Computed values

| Compound | Case | Method | Remark | Result |
|---|---|---|---|---|
| HfO$_2$:Ti (6.25 cat%) in the monoclinic P21/c phase | polar-phase (001) in-plane lattice, ε$_∥$ = +3%, this phase in its lowest-energy epitaxial orientation, single quasirandom Hf$_{30}$Ti$_2$O$_{64}$ supercell | GGA-PBEsol | not checked against measurements | average low-frequency dielectric constant at constant strain 19.8; static relative permittivity perpendicular to the film, strain fixed, long and twofold axes in-plane 22.5; average high-frequency dielectric constant ε$_∞$ 5.07; smallest principal static relative permittivity, strain-clamped 16.4; intermediate principal value of the clamped static dielectric tensor 20.4; greatest principal value of the static relative permittivity tensor at zero strain change 22.6 |
| HfO$_2$ in the tetragonal P42/nmc phase with 6.25% cerium substitution on the cation sublattice | polar-phase (001) in-plane lattice, ε$_∥$ = -3%, this phase in its lowest-energy epitaxial orientation, single quasirandom Hf$_{30}$Ce$_2$O$_{64}$ supercell | r2SCAN meta-GGA | the same calculation in r2SCAN+rVV10 missed its lab check; functionals disagree widely | average low-frequency dielectric constant at constant strain 65.7; static ε$_{zz}$ at fixed strain (z along both the film normal and the fourfold axis) 17.8; smallest principal static relative permittivity, strain-clamped 17.8; intermediate principal value of the clamped static dielectric tensor 72.0; greatest principal value of the static relative permittivity tensor at zero strain change 107.2 |
| rutile-type TiO$_2$ with 4 Ge substituted for Ti per 8 formula units | one stress-free SQS cell, Cm symmetry, axes of ideal rutile with a ≤ b, monodomain, T = 0 K, fixed strain | DFT-LDA | the same calculation in r2SCAN+rVV10 missed its lab check; the cell is polar, so this may be a frozen ferroelectric's response; undoped rutile TiO2 comes out much too soft | avg. static dielectric constant κ 43.0; ε$_s$ along a 46.5; static ε$_r$ along b 46.5; static dielectric constant along c 36.0 |
| scandium and niobium co-doped Hf$_{0.5}$Zr$_{0.5}$O$_2$, monoclinic P21/c polymorph, 12.5% and 12.5% of cation sites respectively | relaxed lattice parameters and positions (zero stress), one Hf$_{12}$Zr$_{12}$Sc$_4$Nb$_4$O$_{64}$ SQS, no configurational averaging | r2SCAN+rVV10 | - | average low-frequency dielectric constant at constant strain 20.0; smallest principal static relative permittivity, strain-clamped 16.1; intermediate principal value of the clamped static dielectric tensor 21.1; greatest principal value of the static relative permittivity tensor at zero strain change 22.9 |
| polar orthorhombic (Pca21) ZrO$_2$ with Mg on 9.38% of the cation sites and compensating vacancies on 4.69% of the O sites | relaxed lattice parameters and positions (zero stress), one Zr$_{29}$Mg$_3$O$_{61}$ SQS, no configurational averaging | r2SCAN meta-GGA | a more distorted form of the stress-free polar phase is lower | average low-frequency dielectric constant at constant strain 27.8; ε$_a$ at fixed strain (static, long axis) 21.5; ε$_{22}$^S (static) 26.4; static dielectric constant along the polar c axis at fixed strain 35.6 |
| Pca2₁ Hf$_{0.5}$Zr$_{0.5}$O$_2$ | (001) film, biaxial strain ε = -1%, one quasi-random cation arrangement in a Hf$_{16}$Zr$_{16}$O$_{64}$ cell | r2SCAN meta-GGA | not checked against measurements | average low-frequency dielectric constant at constant strain 22.7; out-of-plane static relative permittivity of the film, strain-clamped 23.9; average high-frequency dielectric constant ε$_∞$ 4.88; ε$_a$ at fixed strain (static, long axis) 19.8; ε$_{22}$^S (static) 24.3; static dielectric constant along the polar c axis at fixed strain 23.9 |
| t-phase Hf$_{0.5}$Zr$_{0.5}$O$_2$ (P42/nmc) with 3.12% Zn (cation-site basis) and 1.56% compensating O vacancies (O-site basis) | polar-phase (111) in-plane lattice, ε$_∥$ = 0%, this phase in its lowest-energy epitaxial orientation, single quasirandom Zr$_{16}$Hf$_{15}$ZnO$_{63}$ supercell | r2SCAN meta-GGA | the same calculation in r2SCAN+rVV10 missed its lab check | average low-frequency dielectric constant at constant strain 65.5; static permittivity normal to the film at fixed strain, with its fourfold axis at about 55° to the film's normal 78.9; smallest principal static relative permittivity, strain-clamped 19.5; intermediate principal value of the clamped static dielectric tensor 74.4; greatest principal value of the static relative permittivity tensor at zero strain change 102.4 |
| SrSnO$_3$ with the perovskite structure | single-domain P21/c phase at 0 K, (111) thin film with +2% in-plane biaxial strain, axes a$_{pc}$ ≤ b$_{pc}$ ≤ c$_{pc}$, strain held fixed | GGA-PBEsol | not checked against measurements | avg. static dielectric constant κ 18.2; through-thickness static relative permittivity 16.6; ε$_s$ along a 17.5; static ε$_r$ along b 17.5; static dielectric constant along c 19.5 |
| tetragonal (P42/nmc) ZrO2 with Ti on 6.25% of the cation sites | clamped to the polar phase's (111) plane at +1% biaxial strain, in its own lowest orientation, one quasi-random Zr30Ti2O64 cell | r2SCAN+rVV10 | this method missed its lab check | average low-frequency dielectric constant at constant strain 48.3; static permittivity normal to the film at fixed strain, with its fourfold axis at about 55° to the film's normal 38.9; smallest principal static relative permittivity, strain-clamped 18.6; intermediate principal value of the clamped static dielectric tensor 49.5; greatest principal value of the static relative permittivity tensor at zero strain change 76.9 |
| SrTiO$_3$ (perovskite, 4 f.u. cell, 1 La in place of Sr, 1 Al in place of Ti) | most stable ordering in the search, (001) layer under -3% equibiaxial strain, P2 phase, a ≤ b along the pseudocubic axes, evaluated for one domain at constant strain and 0 K | DFT-LDA | the same calculation in r2SCAN+rVV10 missed its lab check; for one orientation of the dopants; omits the quantum motion that keeps real SrTiO3 non-polar | avg. static dielectric constant κ 61.7; through-thickness static relative permittivity 88.8; ε$_s$ along a 41.7; static ε$_r$ along b 54.5; static dielectric constant along c 88.8 |
| Hf$_{0.5}$Zr$_{0.5}$O$_2$ in the tetragonal P42/nmc phase with 6.25% carbon substitution on the cation sublattice | relaxed lattice parameters and positions (zero stress), one Hf$_{15}$Zr$_{15}$C$_2$O$_{64}$ SQS, no configurational averaging | r2SCAN meta-GGA | the same calculation in r2SCAN+rVV10 missed its lab check; the tetragonal cell is distorted, and is tetragonal only on average | average low-frequency dielectric constant at constant strain 28.6; smallest principal static relative permittivity, strain-clamped 22.5; intermediate principal value of the clamped static dielectric tensor 29.9; greatest principal value of the static relative permittivity tensor at zero strain change 33.3 |
| polar orthorhombic (Pca21) Hf$_{0.5}$Zr$_{0.5}$O$_2$ with Sr on 6.25% of the cation sites and compensating vacancies on 3.12% of the O sites | (111) film, biaxial strain ε = +2%, one quasi-random cation arrangement in a Hf$_{15}$Zr$_{15}$Sr$_2$O$_{62}$ cell | r2SCAN+rVV10 | not checked against measurements; linear only in small fields | average low-frequency dielectric constant at constant strain 28.1; out-of-plane static relative permittivity of the film, strain-clamped 26.9; ε$_a$ at fixed strain (static, long axis) 24.4; ε$_{22}$^S (static) 26.6; static dielectric constant along the polar c axis at fixed strain 33.3 |